Calculated properties

Formula; Symmetry; Method; Remark; Formation enthalpy [eV per atom]
BaSr3Sn4O12; P-42m; PW91; doubtful: it includes the strain energy of another functional's geometry; -2.32